formula; space group; case; functional; remark; result; lab value
Bi6Sb4SeS; C2/m; -; DFT (PBEsol); -; ΔHf 0.0 eV atom⁻¹; -
scandium(III) selenide (0 0 1) surface; Fddd; slab thickness = 17.1 Å; HSE06 hybrid DFT; -; theoretical minimum direct energy gap 1.783 eV; bulk Sc2Se3 (Fddd): band gap = 2.13 eV
ordered WS1.5Te0.5; C2/m; -; rVV10; -; bulk modulus B 53 GPa; -
MnFe2PtNi2 (1 1 0) surface; P4mm; slab thickness = 7.4 Å; HISS; not the ground state; theoretical band gap Eg 0.0 eV; -
CoNi (11-20) surface; P-6m2; slab thickness = 3.7 Å; PBEsol+SOC; -; "density of states N(E) averaged over approximately EF ± 0.2 eV 1.783 states/eV per atom; largest local spin magnetic moment μ_spin 1.925 Bohr magnetons; maximum on-site orbital magnetic moment (absolute value) 0.100 Bohr magnetons"; -
SbIn3S6; P2_1/m; -; PET-OMAD-S (machine-learned potential); -; "Voigt–Reuss–Hill shear modulus 18.21 GPa; Hill-averaged Young's modulus 45.23 GPa; maximum phonon frequency at Γ (simulation cell) 340.0 cm^-1; Poisson's ratio (Voigt–Reuss–Hill average) 0.242; polycrystalline longitudinal sound velocity 3.335 km/s; transverse wave speed cT in a polycrystalline solid 1.946 km/s"; -
DyMn2Ge2; I4/mmm; -; PBEsol+SOC; -; "density of states N(E) averaged over approximately EF ± 0.2 eV 1.855 states/eV per atom; largest local spin magnetic moment μ_spin 4.523 Bohr magnetons; maximum on-site orbital magnetic moment (absolute value) 2.801 Bohr magnetons"; ordered moment = 10.2 μB (for Dy)
MgLa2Zn4Si3; C222; Li_Zn (site 1 of 3), sublattice concentration 1/12; PET-OMAD-S (machine-learned potential); -; ΔE_sub -0.5 eV; -
ordered Cd0.8Hg0.2O (0 0 1) surface; I4/m; slab thickness = 9.4 Å; r2SCAN meta-GGA; -; surface energy 0.7 J/m^2; -
ordered InP0.5Sb0.5; P1; V_In[0] (site 2 of 4), 32-atom supercell, referenced to the pure elements; optPBE-vdW; doubtful: it includes the strain energy of another functional's geometry; E_f 1.7 eV; -
GdTlTe2; R-3m; -; DFT (PBEsol); -; magnetic moment per atom 1.7 μB/atom; -
Co6Ga4SnGe3; C2; -; HSE06 hybrid DFT; doubtful: it includes the strain energy of another functional's geometry; ΔHf 0.1 eV atom⁻¹; -
Nb2Sn3; Cmce; -; DFT (PBEsol); -; Debye temperature from elastic wave velocities 304.3 K; -
Pt2PdB (1 0 0) surface; Cmcm; slab thickness = 5.1 Å; DFT-LDA; -; E_vac − EF 5.2 eV; -
CsVAsPS7; P1; -; TM; doubtful: it includes the strain energy of another functional's geometry; ΔHf -0.6 eV atom⁻¹; -
Ru3Ir2Co (10-10) surface; P-3m1; slab thickness = 6.9 Å; DFT (PBEsol); -; surface energy 3.2 J/m^2; -
In3Ga5P7As; Cm; neutral In vacancy (site 2 of 3), 32-atom cell, from the pure elements; DFT-LDA; doubtful: it includes the strain energy of another functional's geometry; E_f 4.0 eV; -
GdAlH6; R-3m; -; CHGNet 0.3.0 (machine-learned potential); -; mean atomic volume 9 Å^3/atom; -
PbSnSeTe; Pmm2; V_Se[0] (next to 4 Pb and 2 Sn), calculated in a cell of 32 atoms; vdW-DF3-opt2; -; theoretical electronic gap between occupied and empty levels 0.000 eV; -
Cu3Au-type Ni3Sn; -; -; HSE12; -; density of states N(E) averaged over approximately EF ± 0.4 eV 0.421 states/eV per atom; -
YbFe2; P63/mmc; Co substituting for Fe (site 1 of 2), 4.17% Co; r2SCAN meta-GGA; 4f moments left out; "density of states N(E) averaged over approximately EF ± 0.4 eV 0.924 states/eV per atom; near-EF spin polarization -62.40 %; net magnetic moment of the simulation cell (spin only) 51.87 Bohr magnetons; largest local spin magnetic moment μ_spin 2.425 Bohr magnetons"; -
Ba2Au5Ag5; Pmmm; Cs_Ba (next to 12 Ag and 6 Au), sublattice concentration 1/4; r2SCAN meta-GGA; -; density of states N(E) averaged over approximately EF ± 0.4 eV 0.347 states/eV per atom; -
RbLaSe2 (11-20) surface; R-3m; slab thickness = 13.2 Å; DFT (PBEsol); -; EA 2.3 eV; -
V2AlN (11-20) surface; R-3m; slab thickness = 5.7 Å; PET-OMat-S (machine-learned potential); -; surface energy 2.2 J/m^2; -
CsCrSe2; R-3m; (11-20) surface, 9.6 Å film; HISS; -; largest local spin magnetic moment μ_spin 3.326 Bohr magnetons; -
palladium silicide; P31m; -; r2SCAN meta-GGA; -; density of states N(E) averaged over approximately EF ± 0.4 eV 0.212 states/eV per atom; -
Ba6PN2; C2/m; -; r2SCAN meta-GGA; -; density of states N(E) averaged over approximately EF ± 0.2 eV 0.495 states/eV per atom; -
TiSn2TaS8; P2/m; sheet, 3 layers; rVV10; -; theoretical band gap Eg 0.0 eV; -
CsRbKCdF5; Imm2; -; SOGGA; -; mean atomic volume 20 Å^3/atom; -
CoPdNi; C2/m; (100) surface, 10.6 Å film; HSE06 hybrid DFT; doubtful: it includes the strain energy of another functional's geometry; surface energy 1.3 J/m^2; -
YScAsTe; R3m; (11-20) surface, 8.0 Å film; DFT (PBEsol); -; E_vac − EF 3.5 eV; -
MgZnSi2O6; C2/c; -; HSE06 hybrid DFT; -; "cell length a 9.745 Å; b-axis length 9.145 Å; unit-cell parameter c 5.304 Å; crystal density 3.644 g/cm³; average nearest-neighbor distance 1.693 Å; ∠(a, c) of the conventional cell 111.2 °"; -